crystal  case  theory  remark  result
(benzene)(1,3-cyclohexadiene)ruthenium adsorbed on amorphous SiO2 with 2.1 OSiMe3 and 2.1 OH per nm²  coverage 0.69 per nm², intact  r2SCAN+rVV10  one small patch, and a learned potential made the glass; the surface is metastable, as it has a lower form  Q<sub>Bader</sub>(adsorbate), net 0.01 e; adsorption-induced vacuum level shift 0.16 eV
NbCl<sub>5</sub> adsorbed on the bare (0001) facet of Ru  coverage 0.99 per nm², intact  r2SCAN+rVV10  -  Q<sub>Bader</sub>(adsorbate), net -0.81 e; work function shift upon adsorption 0.43 eV
BCl<sub>3</sub> adsorbed on the bare (110) facet of Mo  coverage 0.89 per nm², intact  r2SCAN+rVV10  at best metastable, as a reacted form is lower in r2SCAN+rVV10  Q<sub>Bader</sub>(adsorbate), net -0.94 e; work function shift upon adsorption -0.26 eV
O2 adsorbed on Ir(111) precovered with 9.7 O per nm²  1.03 nm² cell  rev-vdW-DF2  the layer rearranges into a higher form than its reference, and a lower one may exist; the search may have missed a lower arrangement of the layer  adsorbate net charge from Bader charge analysis -0.62 e; adsorbate-induced work function change 0.21 eV; ω<sub>max</sub> of the adsorbate (harmonic) 756 cm^-1
Al(CH3CH(CH2)CH3)3 adsorbed on Al/Ni-terminated NiAl(110) precovered with 3.0 (Cp) per nm²  1.64 nm² cell  rev-vdW-DF2  it may split as it lands  adsorbate net charge from Bader charge analysis -0.02 e; adsorbate-induced work function change 0.47 eV; ω<sub>max</sub> of the adsorbate (harmonic) 3014 cm^-1
Mo(NtBu)2(NMe2)2 adsorbed on TiN(111), with a full layer of O in the places of the next N  coverage 0.68 per nm², intact  r2SCAN+rVV10  an idealized termination; a bond of the surface opens  Q<sub>Bader</sub>(adsorbate), net 0.28 e; work function shift upon adsorption -2.11 eV
W(CO)<sub>6</sub> adsorbate on a bare m-HfO<sub>2</sub>(-111) slab  coverage 0.76 per nm², intact  r2SCAN+rVV10  -  Q<sub>Bader</sub>(adsorbate), net -0.20 e; adsorption-induced vacuum level shift 0.35 eV